clean β-Si3N4(0001) surface, surface Si atom (bonded to 3 N, and to As of the adsorbate; 0.3 Å below the adsorbate-free surface's top heavy atom) beside intact adsorbed AsH3, adsorbed at an areal density of 0.67/nm² by r²SCAN ΔSCF on r²SCAN+rVV10 geometries (remark: its lab check passed, but had no case like this; the surface is metastable, as it has a lower form; at best metastable, as a reacted form is lower) -> binding energy E_b of the silicon 2p3/2 level with respect to the vacuum level of the surface without adsorbates (calibrated to one measured line) 106.77 eV, silicon 2p3/2 core-electron binding energy shift (ΔCEBE) from the same level in the substrate -0.03 eV, Si 2p3/2 initial-state shift vs. the substrate line 0.11 eV, final-state contribution to the Si 2p3/2 core-level shift relative to the substrate peak -0.14 eV